First-principles data

AgCuS [Pnma] by r2SCAN + SOC (remark: The undoped crystal's own electrons and holes change the coefficient by 10 μV/K or more up to 10¹⁸ per cm³ at 600 K and up to 10¹⁹ at 900 K, and the second set's often at heavier doping and lower temperature too. Those values, of which some even have their sign reversed, hang on the gap, and on giving electrons and holes the same relaxation time. r2SCAN usually makes a gap too narrow. HSE06 gives these bands a gap of 1.23 eV) → intrinsic a-axis conductivity per unit relaxation time (σ_a/τ) at T = 300 K 4.8e-06 ×10¹⁸ per Ω m s, intrinsic a-axis conductivity per unit relaxation time (σ_a/τ) at T = 600 K 0.010 ×10¹⁸ per Ω m s, intrinsic a-axis conductivity per unit relaxation time (σ_a/τ) at T = 900 K 0.18 ×10¹⁸ per Ω m s, intrinsic σ/τ along b at 300 K 1.3e-05 ×10¹⁸ per Ω m s, intrinsic σ/τ along b at 600 K 0.022 ×10¹⁸ per Ω m s, intrinsic σ/τ along b at 900 K 0.36 ×10¹⁸ per Ω m s
Sr2Bi2O2Se3 [C2/m] by r2SCAN + SOC (remark: The undoped crystal's own electrons and holes change the coefficient by 10 μV/K or more up to 10¹⁸ per cm³ at 900 K, and the second set's often at heavier doping and lower temperature too. Those values hang on the gap, and on giving electrons and holes the same relaxation time. r2SCAN usually makes a gap too narrow. HSE06 gives these bands a gap of 1.25 eV) → undoped electrical conductivity over relaxation time at 600 K 0.00040 ×10¹⁸ per Ω m s, undoped electrical conductivity over relaxation time at 900 K 0.020 ×10¹⁸ per Ω m s
CsAu₃Se₂ [P3̄m1, #164] by r2SCAN + SOC → intrinsic a-axis conductivity per unit relaxation time (σ_a/τ) at T = 900 K 0.00011 ×10¹⁸ per Ω m s, intrinsic electrical conductivity in the c direction divided by the relaxation time at 900 K 7e-05 ×10¹⁸ per Ω m s
IrSbSe₄ [C2/m, #12] by r2SCAN + SOC (remark: The undoped crystal's own electrons and holes change the coefficient by 10 μV/K or more up to 10¹⁸ per cm³ at 600 K and up to 10¹⁹ at 900 K, and the second set's often at heavier doping and lower temperature too. Those values hang on the gap, and on giving electrons and holes the same relaxation time. r2SCAN usually makes a gap too narrow. HSE06 gives these bands a gap of 0.95 eV) → undoped electrical conductivity over relaxation time at 300 K 1.6e-05 ×10¹⁸ per Ω m s, undoped electrical conductivity over relaxation time at 600 K 0.023 ×10¹⁸ per Ω m s, undoped electrical conductivity over relaxation time at 900 K 0.33 ×10¹⁸ per Ω m s
ordered Sn₀.₂₅Ge₀.₇₅S [Pm, #6] by r2SCAN + SOC (remark: The undoped crystal's own electrons and holes change the coefficient by 10 μV/K or more up to 10¹⁸ per cm³ at 900 K, and the second set's often at heavier doping and lower temperature too. Those values hang on the gap, and on giving electrons and holes the same relaxation time. r2SCAN usually makes a gap too narrow. HSE06 gives these bands a gap of 1.45 eV) → undoped electrical conductivity over relaxation time at 600 K 7.2e-05 ×10¹⁸ per Ω m s, undoped electrical conductivity over relaxation time at 900 K 0.0073 ×10¹⁸ per Ω m s
In₂HfS₃ [P2₁/m, #11] by r2SCAN + SOC (remark: The undoped crystal's own electrons and holes change the coefficient by 10 μV/K or more up to 10¹⁹ per cm³ at 300 K, up to 10²⁰ at 600 K and up to 10²⁰ at 900 K, and the second set's often at heavier doping and lower temperature too. Those values, of which some even have their sign reversed, hang on the gap, and on giving electrons and holes the same relaxation time. r2SCAN usually makes a gap too narrow. HSE06 gives these bands a gap of 0.11 eV) → conductivity-to-relaxation-time ratio (undoped, most conductive direction, 300 K) 2.3 ×10¹⁸ per Ω m s, conductivity-to-relaxation-time ratio (undoped, most conductive direction, 600 K) 7.6 ×10¹⁸ per Ω m s, conductivity-to-relaxation-time ratio (undoped, most conductive direction, 900 K) 14 ×10¹⁸ per Ω m s, second-largest principal value of intrinsic σ/τ at 300 K 1.6 ×10¹⁸ per Ω m s, second-largest principal value of intrinsic σ/τ at 600 K 5.5 ×10¹⁸ per Ω m s, second-largest principal value of intrinsic σ/τ at 900 K 11 ×10¹⁸ per Ω m s
ScSbSe₃ [R3m, #160] by r2SCAN + SOC (remark: The undoped crystal's own electrons and holes change the coefficient by 10 μV/K or more up to 10¹⁸ per cm³ at 900 K, and the second set's often at heavier doping and lower temperature too. Those values hang on the gap, and on giving electrons and holes the same relaxation time. r2SCAN usually makes a gap too narrow. HSE06 gives these bands a gap of 0.98 eV) → intrinsic a-axis conductivity per unit relaxation time (σ_a/τ) at T = 600 K 0.0014 ×10¹⁸ per Ω m s, intrinsic a-axis conductivity per unit relaxation time (σ_a/τ) at T = 900 K 0.041 ×10¹⁸ per Ω m s, intrinsic electrical conductivity in the c direction divided by the relaxation time at 600 K 0.0013 ×10¹⁸ per Ω m s, intrinsic electrical conductivity in the c direction divided by the relaxation time at 900 K 0.033 ×10¹⁸ per Ω m s
ZnGa₂SiAs₄ [I4̄2m, #121] by r2SCAN + SOC → intrinsic a-axis conductivity per unit relaxation time (σ_a/τ) at T = 600 K 4.3e-05 ×10¹⁸ per Ω m s, intrinsic a-axis conductivity per unit relaxation time (σ_a/τ) at T = 900 K 0.0045 ×10¹⁸ per Ω m s, intrinsic electrical conductivity in the c direction divided by the relaxation time at 600 K 4e-05 ×10¹⁸ per Ω m s, intrinsic electrical conductivity in the c direction divided by the relaxation time at 900 K 0.0040 ×10¹⁸ per Ω m s
BaIn [Cmcm, #63] by r2SCAN + SOC (remark: The undoped crystal's own electrons and holes change the coefficient by 10 μV/K or more up to 10²¹ per cm³ at 300 K, up to 10²¹ at 600 K and up to 10²¹ at 900 K, and the second set's often at heavier doping and lower temperature too. Those values, of which some even have their sign reversed, hang on the overlap, and on giving electrons and holes the same relaxation time. r2SCAN can close a real gap. HSE06 gives these bands no gap) → intrinsic electrical conductivity in the c direction divided by the relaxation time at 300 K 92 ×10¹⁸ per Ω m s, intrinsic electrical conductivity in the c direction divided by the relaxation time at 600 K 96 ×10¹⁸ per Ω m s, intrinsic electrical conductivity in the c direction divided by the relaxation time at 900 K 100 ×10¹⁸ per Ω m s
BaSn [Cmcm, #63] by HSE06 + SOC → undoped electrical conductivity over relaxation time at 300 K 59 ×10¹⁸ per Ω m s, undoped electrical conductivity over relaxation time at 600 K 60 ×10¹⁸ per Ω m s, undoped electrical conductivity over relaxation time at 900 K 64 ×10¹⁸ per Ω m s
monoclinic silicon monoarsenide by HSE06 + SOC → conductivity-to-relaxation-time ratio (undoped, most conductive direction, 900 K) 0.0015 ×10¹⁸ per Ω m s, second-largest principal value of intrinsic σ/τ at 900 K 0.0013 ×10¹⁸ per Ω m s, relaxation-time-normalized conductivity at 900 K (undoped, third-highest principal value) 0.00067 ×10¹⁸ per Ω m s
Hg₄BeSe₅ [I4̄, #82] by r2SCAN + SOC (remark: The undoped crystal's own electrons and holes change the coefficient by 10 μV/K or more up to 10¹⁹ per cm³ at 300 K, up to 10¹⁹ at 600 K and up to 10²⁰ at 900 K, and the second set's often at heavier doping and lower temperature too. Those values, of which some even have their sign reversed, hang on the gap, and on giving electrons and holes the same relaxation time. r2SCAN usually makes a gap too narrow. HSE06 gives these bands a gap of 0.50 eV) → intrinsic a-axis conductivity per unit relaxation time (σ_a/τ) at T = 300 K 0.22 ×10¹⁸ per Ω m s, intrinsic a-axis conductivity per unit relaxation time (σ_a/τ) at T = 600 K 0.86 ×10¹⁸ per Ω m s, intrinsic a-axis conductivity per unit relaxation time (σ_a/τ) at T = 900 K 1.9 ×10¹⁸ per Ω m s, intrinsic electrical conductivity in the c direction divided by the relaxation time at 300 K 0.20 ×10¹⁸ per Ω m s, intrinsic electrical conductivity in the c direction divided by the relaxation time at 600 K 0.82 ×10¹⁸ per Ω m s, intrinsic electrical conductivity in the c direction divided by the relaxation time at 900 K 1.8 ×10¹⁸ per Ω m s
TiP2S6 [Fdd2] by r2SCAN + SOC → intrinsic a-axis conductivity per unit relaxation time (σ_a/τ) at T = 900 K 0.00040 ×10¹⁸ per Ω m s, intrinsic σ/τ along b at 900 K 0.00040 ×10¹⁸ per Ω m s, intrinsic electrical conductivity in the c direction divided by the relaxation time at 900 K 0.00068 ×10¹⁸ per Ω m s
ordered Cd₀.₅Zn₀.₅Te₀.₇₅Se₀.₂₅ [C2, #5] by HSE06 + SOC → conductivity-to-relaxation-time ratio (undoped, most conductive direction, 900 K) 0.00027 ×10¹⁸ per Ω m s, second-largest principal value of intrinsic σ/τ at 900 K 0.00026 ×10¹⁸ per Ω m s, relaxation-time-normalized conductivity at 900 K (undoped, third-highest principal value) 0.00025 ×10¹⁸ per Ω m s
TbIr₃B₂ [P6/mmm, #191] by hybrid DFT (HSE06) → undoped electrical conductivity over relaxation time at 300 K 370 ×10¹⁸ per Ω m s, undoped electrical conductivity over relaxation time at 600 K 370 ×10¹⁸ per Ω m s, undoped electrical conductivity over relaxation time at 900 K 380 ×10¹⁸ per Ω m s
stannite Cu₂CdGeTe₄ by HSE06 + SOC → undoped electrical conductivity over relaxation time at 300 K 0.00012 ×10¹⁸ per Ω m s, undoped electrical conductivity over relaxation time at 600 K 0.038 ×10¹⁸ per Ω m s, undoped electrical conductivity over relaxation time at 900 K 0.34 ×10¹⁸ per Ω m s
TaIrSi [Pnma] by HSE06 + SOC → undoped electrical conductivity over relaxation time at 300 K 63 ×10¹⁸ per Ω m s, undoped electrical conductivity over relaxation time at 600 K 64 ×10¹⁸ per Ω m s, undoped electrical conductivity over relaxation time at 900 K 65 ×10¹⁸ per Ω m s
La2GeI2 [P-3m1] by HSE06 + SOC → undoped electrical conductivity over relaxation time at 300 K 7.3e-05 ×10¹⁸ per Ω m s, undoped electrical conductivity over relaxation time at 600 K 0.054 ×10¹⁸ per Ω m s, undoped electrical conductivity over relaxation time at 900 K 0.65 ×10¹⁸ per Ω m s
strontium niobium oxynitride (SrNbO₂N) [Ima2, #46] by r2SCAN + SOC (remark: The undoped crystal's own electrons and holes change the coefficient by 10 μV/K or more up to 10¹⁹ per cm³ at 900 K, and the second set's often at heavier doping and lower temperature too. Those values hang on the gap, and on giving electrons and holes the same relaxation time. r2SCAN usually makes a gap too narrow. HSE06 gives these bands a gap of 1.37 eV) → undoped electrical conductivity over relaxation time at 600 K 0.0033 ×10¹⁸ per Ω m s, undoped electrical conductivity over relaxation time at 900 K 0.090 ×10¹⁸ per Ω m s
HfTi₂Ni₃PdAs₄ [Pm, #6] by r2SCAN + SOC (remark: The undoped crystal's own electrons and holes change the coefficient by 10 μV/K or more up to 10²⁰ per cm³ at 300 K, up to 10²¹ at 600 K and up to 10²¹ at 900 K, and the second set's often at heavier doping and lower temperature too. Those values, of which some even have their sign reversed, hang on the overlap, and on giving electrons and holes the same relaxation time. r2SCAN can close a real gap. HSE06 gives these bands no gap) → relaxation-time-normalized conductivity at 300 K (undoped, third-highest principal value) 7.3 ×10¹⁸ per Ω m s, relaxation-time-normalized conductivity at 600 K (undoped, third-highest principal value) 9.8 ×10¹⁸ per Ω m s, relaxation-time-normalized conductivity at 900 K (undoped, third-highest principal value) 11 ×10¹⁸ per Ω m s
ordered W₀.₇₅Mo₀.₂₅S₂ [P6̄m2, #187] by HSE06 + SOC → intrinsic a-axis conductivity per unit relaxation time (σ_a/τ) at T = 600 K 2.1e-05 ×10¹⁸ per Ω m s, intrinsic a-axis conductivity per unit relaxation time (σ_a/τ) at T = 900 K 0.0025 ×10¹⁸ per Ω m s
γ-indium(II) selenide by HSE06 + SOC → undoped electrical conductivity over relaxation time at 600 K 5.5e-05 ×10¹⁸ per Ω m s, undoped electrical conductivity over relaxation time at 900 K 0.0038 ×10¹⁸ per Ω m s
monoclinic diarsenic triselenide [P2₁/c, #14] by HSE06 + SOC → conductivity-to-relaxation-time ratio (undoped, most conductive direction, 900 K) 9.5e-05 ×10¹⁸ per Ω m s, second-largest principal value of intrinsic σ/τ at 900 K 6.3e-05 ×10¹⁸ per Ω m s, relaxation-time-normalized conductivity at 900 K (undoped, third-highest principal value) 3.7e-05 ×10¹⁸ per Ω m s
LiPrGe [P6̄2m, #189] by r2SCAN + SOC (remark: The undoped crystal's own electrons and holes change the coefficient by 10 μV/K or more up to 10²⁰ per cm³ at 300 K, up to 10²⁰ at 600 K and up to 10²¹ at 900 K, and the second set's often at heavier doping and lower temperature too. Those values, of which some even have their sign reversed, hang on the overlap, and on giving electrons and holes the same relaxation time. r2SCAN can close a real gap. In the DFT code and without spin-orbit coupling, HSE06 gives these bands no gap) → undoped electrical conductivity over relaxation time at 300 K 4.6 ×10¹⁸ per Ω m s, undoped electrical conductivity over relaxation time at 600 K 9.9 ×10¹⁸ per Ω m s, undoped electrical conductivity over relaxation time at 900 K 16 ×10¹⁸ per Ω m s